DFT results

[PBEsol ΔSCF on r²SCAN+rVV10 geometries] MgO(100) (clean surface), surface Mg atom (bonded to 5 O, and to O of the adsorbate; 0.1 Å above the adsorbate-free surface's top heavy atom; one of 2 alike) beside intact adsorbed CO2, coverage 0.71 per nm²: Mg 2p3/2 binding energy shift relative to the substrate peak = 0.79 eV